Formula & Symmetry & Method & Enthalpy of formation [eV/atom] \\
\hline
SrSnZr2O6 & P4/mmm & GGA-PBE & -2.78 \\